KAgPtCl6 (R3, rhombohedral) (element: Ag, temperature: 600, vacancies: 0) was studied in PET-MAD corrected by r2SCAN+rVV10, by classical dynamics (remark: an upper limit), where its logarithm of the silver tracer diffusion coefficient D* (or its upper limit) in the pristine crystal at 600 K equals -7.82 log₁₀ of cm²/s and its log₁₀ σ_Ag (ionic, 600 K, perfect crystal, MD with DFT-corrected potential, value or upper limit) equals -3.69 S/cm.

Within PET-MAD corrected by r2SCAN+rVV10, by classical dynamics, Cs2Ag2IBr3 (P-4m2, tetragonal) (element: Ag, temperature: 600, vacancies: 0) is found to have a logarithm of the silver tracer diffusion coefficient D* (or its upper limit) in the pristine crystal at 600 K of -4.79 log₁₀ of cm²/s, a log₁₀ σ_Ag (ionic, 600 K, perfect crystal, MD with DFT-corrected potential, value or upper limit) of -0.29 S/cm and an Ag diffusion activation energy E_a (pristine crystal, MD with a DFT-corrected MLIP) of 0.12 eV.